Simulation summary

a-Si3N4 surface at coverages of 4.3 nm⁻² for F and 4.3 nm⁻² for NH, reaction aniline → NHPh* + H* (by N-H scission, opening one of the surface's Si-N bonds), at a gas pressure of 10 Pa, in a 1.16 nm² simulation cell; transition-state theory on ωB97M-V//r2SCAN+rVV10 (remark: r2SCAN+rVV10 missed its lab check on sticking probabilities; its edge-sharing tetrahedra may be unusually reactive; one patch of a glass that a learned potential made; the slab has a lower form); activation energy for reaction out of the adsorbed state from the Arrhenius equation at 250 °C: 1.15 eV; log10(k/s⁻¹) from the adsorbed state at 250 °C: 1.8; base-10 logarithm of the reverse rate coefficient in s⁻¹ at 250 °C: -1.9; log10 of the forward rate per site in s⁻¹ at 250 °C, ignoring the reverse reaction: -4.1
rearranged fluorinated (-111)-oriented monoclinic ZrO2 surface with F, after adsorption of 0.8 × 10¹⁴ HF molecules/cm², 1.33 nm² surface cell; r2SCAN+rVV10 (remark: a rebuilt layer, which a real surface needn't reach; from a provisional projection); average ICOHP of the F-Zr bonds for added F coordinated to 2 Zr: -3.66 eV; ICOBI bond index of the F–Zr bonds, averaged over added F with Zr coordination number 2: 0.41
diamond cubic Si, Sn–Zn defect pair (Sn_Si–Zn_Si), charge -1, spin 1/2, about C3v symmetry, nucleus: Zn with 3 Si at 2.33 to 2.34 Å and 1 Sn at 2.66 Å, part of the defect, 2.66 Å from the atom with the most spin; DD-PBE0 on HSE06 geometries (remark: the isotropic part lacks core polarization); a_iso(⁶⁷Zn): 11.5 MHz; ⁶⁷Zn anisotropic hyperfine constant b (A∥ = a + 2b): 9.61 MHz
polar orthorhombic (Pca21) ZrO2 with Al on 3.12% of the cation sites, Sc on 3.12% of the cation sites and compensating vacancies on 1.56% of the O sites, stress-free, one quasi-random Zr30AlScO63 cell; LDA (remark: not checked against measurements); lattice parameter a: 5.193 angstrom; b-axis lattice constant: 5.006 angstrom; cell parameter c: 5.028 angstrom
InGaZnO4 in the amorphous phase, In atom (bonded to 4 O and 1 H; to 5 O without the defect; 1.87 Å from the defect) at an O vacancy holding one H (charge +1; as H on metal; the missing O was bonded to 2 In and 2 Zn; nearest metals Zn at 1.9 Å, In at 2.0 Å, In at 2.4 Å, Zn at 2.5 Å and Zn at 3.8 Å); HSE06 on r2SCAN geometries (remark: such values missed their lab check, which had only other elements; a learned potential made the glass); ¹¹⁵In NQCC (C_Q): 301 MHz
reaction of the F⁻ anion with SiH2(OH)–Ge(SiH3)3 (model compound for SiGe) that cleaves the Si–Ge linkage in water, 3 additional explicit water molecules, 1 M etchant, associative mechanism; r2SCAN-D4/SMD//B3LYP-D4 (remark: this method missed its lab check); Gibbs free energy of association of the separated reactants into the reactant complex at 25 °C: 11.2 kJ/mol; Gibbs free energy of the first transition state (Si-F bond formation) relative to the separated reactants at 25 °C: 34.6 kJ/mol; G_rel of the 1st intermediate (adduct, T = 25 °C, referenced to separated reactants): 12.9 kJ/mol; ΔG‡(TS2) with respect to the separated reactants for Si–Ge bond scission at 25 °C: 42.0 kJ/mol; Gibbs free energy change at 25 °C from the separated reactants to the second intermediate, with the bond broken and a new group bonded to the central atom: -9.6 kJ/mol; ΔG‡ for H transfer via TS3 measured from the separated reactants at 25 °C: 0.1 kJ/mol
polar orthorhombic (Pca21) ZrO2 with Si on 3.12% of the cation sites, stress-free, one quasi-random Zr31SiO64 cell; PBEsol (remark: not checked against measurements); calculated energy gap (counting any defect levels): 3.83 eV
elementary step cyclo[C(CH2CH3)(SiH)CHCHCHCH]* → C5H4Et* + SiH* on δ-Ni2Si(100) (Ni termination, cell axes b < a < c); r2SCAN+rVV10//rev-vdW-DF2 (remark: the same calculation in rev-vdW-DF2 missed its lab check); barrier height from the adsorbed reactant to the transition state: 0.74 eV
SiC (F-43m, No. 216), H_i at the C core of the Lomer edge dislocation, Burgers vector 1/2⟨110⟩, line along ⟨110⟩, glide plane (001), core structure: 5/7 ring, one defect per 12.3 Å of line; dielectric-dependent r2SCAN hybrid on r2SCAN geometries (remark: the same calculation in r2SCAN missed its lab check in Si; the crystal between the cell's cores is strongly sheared); Eb to the dislocation (q = +1, Eb > 0 attractive): 1.34 eV
the aqueous cleavage of the Hf-O bond of Hf(OH)3-OY(OH)2(H2O) (a cluster model of doped or mixed HfO2) by water, 3 further explicit waters, in pure water, hydrolysis; PBE0-D3(BJ)/SMD//B3LYP-D4 (remark: this method missed its lab check; the change with temperature is unreliable; the metal has fewer neighbors than in many solids, so may react far more easily than its film; the metal may hold too few waters; ωB97M-V's barriers on metals are below measured ones; forms with a further bridge, which can be much lower, were left out); log10(k_Eyring/s⁻¹) per bond at 80 °C in pure water: 4.5; log10(k_Eyring/s⁻¹) per bond at 160 °C in pure water: 5.8
wz-Al0.67Sc0.33N with Ti and compensating vacancies on 6.25% and 2.08% of the cation lattice sites, respectively, zero stress, one Al28Sc16Ti3N48 special quasirandom structure (SQS); r2SCAN+rVV10; volume per cation: 23.00 Å3; c/a: 1.457; mean u parameter: 0.4167
dissociation of adsorbed Ta(HBr)(NH)Br3 to adsorbed Ta(NH)Br3 and HBr on N-terminated ε-TaN(10-11); rev-vdW-DF2; d(Ta–Br) at the transition state for the bond being cleaved: 3.64 angstrom; modulus of the imaginary harmonic frequency of the transition structure on a rigid slab: 28 cm-1; q_Bader(ads) at the TS: -1.10 e; zero-point energy contribution to the forward activation barrier: 0.02 eV
HfO2 glass, one Ne atom, guest at the saddle point in one glass model's migration bottleneck, inside a ring with 4 Hf and 4 O members, centred 1.37 Å from the nearest atom before gas insertion, tightest contact Ne to O 2.12 Å; r2SCAN+rVV10 (remark: a learned potential made the glass; bonds of the glass change); Ne Bader charge: -0.06 e; maximum displacement magnitude among the glass matrix atoms: 0.94 angstrom; energy cost of deforming the glass: 1.62 eV
amorphous oxide with a metal composition of In:Ga:Zn = 1:3:6, O atom (neighbours Ga at 1.87 Å (which has 4 O), Zn at 1.97 Å (4 O), Zn at 1.97 Å (4 O), Zn at 2.25 Å (5 O)), quenched structure 2, no defects, broadening of 1 eV, energy axis shifted so the ZnO peak matches experiment; r2SCAN with half a core hole (remark: such values missed their lab check; a learned potential made the glass); O K-edge absorption threshold (taken at a cross-section of 0.25 Mb): 532.20 eV; intensity-weighted mean energy of the O K-edge absorption (528–548 eV): 539.01 eV; 1st peak energy in O K-XANES (of 3 peaks): 535.1 eV; O K-edge absorption peak energy (2nd of 3 peaks): 538.3 eV; energy of the 3rd of 3 absorption maxima at the oxygen K edge: 541.5 eV
W (Im-3m, No. 229), C atoms randomly occupying interstitial sites, N_defects/N_sites = 6.0/100; PBEsol; shortest C–C distance: 2.80 angstrom; shortest C–W distance: 1.86 angstrom; shortest W–W distance: 2.46 angstrom
gallium zinc oxide (amorphous, 2 Ga per 1 Zn), O atom (neighbours Ga at 1.81 Å (which has 4 O), Zn at 1.91 Å (4 O), Zn at 1.96 Å (5 O); 5.08 Å from the defect) at interstitial H (charge 0; as H on metal; nearest metals Zn at 1.7 Å, Zn at 1.8 Å, Zn at 2.1 Å, Ga at 3.3 Å and Ga at 3.5 Å); LAK on r2SCAN geometries (remark: a learned potential made the glass; this form is never the stable one in HSE06); spin-up minus spin-down s-electron count in the atomic PAW sphere: 0.003 electrons; p-orbital spin population in the atom's PAW sphere: 0.072 electrons
atomistic model 2 of SiO2 on the (001) surface of silicon, regular Si-Si bond with added H (charge -1; 1.6 Å into the Si from the interface; nearest its centre are Si at 1.0 Å, H at 1.2 Å and Si at 1.6 Å) in a stack; PBEsol on HSE06 geometries (remark: atoms' shifts narrowly missed their lab check; one small model of the interface); initial-state shift in the 2p binding energy of one silicon atom caused by the defect centered 1.0 Å away: -0.92 eV; initial-state shift in the 2p binding energy of one silicon atom caused by the defect centered 1.6 Å away: -0.84 eV; initial-state shift in the 1s binding energy of one oxygen atom caused by the defect centered 2.4 Å away: -0.55 eV; defect-induced O 1s core-level binding energy shift (initial-state approximation, single atom at 2.5 Å from the defect centre, lower-valued of 2 groups there): -0.94 eV; defect-induced ΔEB(O 1s) (initial state, one atom 2.5 Å from the defect center, higher of 2 distinct values there): -0.53 eV; initial-state shift in the 2p binding energy of one silicon atom caused by the defect centered 2.6 Å away: -0.50 eV
an isolated pair of neutral Ne and Te atoms, lowest electronic state found, relative to the separate atoms; scalar-relativistic Hartree-Fock (remark: not checked against measurements); energy relative to the separated atoms at R = 0.5 Å: 1018.5 eV; energy relative to the separated atoms at R = 0.6 Å: 584.8 eV; energy relative to the separated atoms at R = 0.7 Å: 361.1 eV; energy relative to the separated atoms at R = 0.8 Å: 232.3 eV; energy relative to the separated atoms at R = 0.9 Å: 146.5 eV; energy relative to the separated atoms at R = 1 Å: 91.06 eV
interstitial H near the interface of Al2O3 on As-terminated In0.5Ga0.5As(001), 0.3 Å into the amorphous Al2O3 from interface 2, the lower As-terminated (001) face of In0.5Ga0.5As against Al2O3, bonded to 1 O at charge +1, bonded to 2 Al at charge -1; HSE06 (remark: one site in one model; one charge is only metastable; includes a wider rearrangement of the stack; the H stays a proton, with its electrons on the stack's own atoms; this method missed its lab check); vertical charge transition level above the In0.5Ga0.5As VBM (charge 0 → +1): 0.47 eV; E_rel (q: 0 → +1, after the vertical transition): 0.37 eV; ΔQ between the relaxed geometries of charge states +1 and 0: 6.6 amu^½ Å
unsupported MgO(110) film (NaCl structure, Fm-3m, 9 cation layers), unpassivated; one-shot HSE06 on r2SCAN+rVV10 orbitals and geometries (remark: not checked against measurements); surface energy (mean of both faces): 2.41 J m⁻²; energy relative to the bulk rock salt (Fm-3m) phase: 414.6 meV per cation
Ce-alloyed polar Pca2₁ Hf0.5Zr0.5O2 with Ce on 12.5% of cation sites, (111) layer strained biaxially by -2%, random alloy modelled by a single Hf14Zr14Ce4O64 SQS, no domain walls, long axis as 1 and polarization direction as 3, fluorite taken as the nonpolar reference; r2SCAN+rVV10 (remark: not checked against measurements); 33 component of the piezoelectric stress tensor e: -2.04 C/m²; 31 component of the piezoelectric stress tensor e: -1.11 C/m²; 32 component of the piezoelectric stress tensor e: -1.65 C/m²; 15 component of the piezoelectric stress tensor e: -0.06 C/m²; 24 component of the piezoelectric stress tensor e: 0.78 C/m²
gallium zinc oxide (amorphous, 1 Ga per 5 Zn), Zn atom (bonded to 4 O; 3.49 Å from the defect) at an O vacancy holding one H (charge +1; as H on metal; the missing O was bonded to 2 Ga and 1 Zn; nearest metals Ga at 1.7 Å, Zn at 1.8 Å, Ga at 3.0 Å, Zn at 3.5 Å and Zn at 3.5 Å); LAK on r2SCAN geometries (remark: such values missed their lab check; a learned potential made the glass; includes a lasting rearrangement of the glass); ⁶⁷Zn quadrupolar coupling constant C_Q: -27.5 MHz
hydrogen interstitial (H_i) in amorphous In-Zn oxide with In:Zn = 2:1, q = -1, O–H group with O–In = 2.27, 2.31, 2.32 Å and H···O = 1.78 Å to the next O; r2SCAN (remark: a learned potential made the glass; this method's wavenumbers just missed their lab check); harmonic O–H stretch wavenumber: 3342 cm-1; O–H bond length: 0.983 angstrom; Bader charge on H: 0.59 e
pristine copper (111) substrate, Si atom (in ClSi; bonded to Cl, and to 3 Cu of the surface) of reacted SiCl2 (split into ClSi (on Cu) and Cl (on Cu)), adsorbate coverage of 1.14 per nm²; PBEsol ΔSCF on r2SCAN+rVV10 geometries (remark: not checked against measurements; other products may be lower); EB(Si 2p3/2) + Φ(adsorbate-free surface) − EB(Si 2p3/2 of Si bonded to 2 Cl in gas-phase SiCl2): -4.46 eV